DFT results

SevenNet-0+D3(BJ) (machine-learned potential) predicts that C at the S position (CS) in 2H-WS2 (1 in 16) has a substitution energy of 3.5 eV.

PET-OMat-S (machine-learned potential) predicts that Zn3SeTe2 in Cc has a Voigt–Reuss–Hill shear modulus of 22.25 GPa, a VRH Young's modulus of 57.61 GPa, a ν_VRH of 0.294, a longitudinal wave speed c_L in a polycrystal of 3.782 km s⁻¹, a transverse elastic wave velocity in the polycrystal of 2.041 km s⁻¹ and a Debye temperature from elastic constants of 224.8 K.

HSE06 predicts that the (100) surface of TaW6 in I4/mmm (7.9 Å film) has a computed energy band gap of 0.0 eV.

r2SCAN gives Hf at the Zr position (HfZr) (12-fold site) in Zr3Ni4Si4 in Immm (1 in 9) a N(E) within ~0.4 eV of E_F of 0.373 states/eV per atom.

HSEsol gives the (111) surface of Fe3As in Pm-3m (8.3 Å film) (remark: doubtful) a workfunction of 4.6 eV.

rVV10 gives a two-dimensional crystal of MnSeF in P3m1 (1 layer) an energy of cleavage of 0.3 J/m2.

r2SCAN predicts that Se at the P position (SeP) in Ba5Bi2P in P-1 (1 in 4) has a substitution energy of -1.5 eV.

LDA gives the (100) surface of La2ScGe2 in P4/mbm (7.5 Å film) a computed energy band gap of 0.0 eV.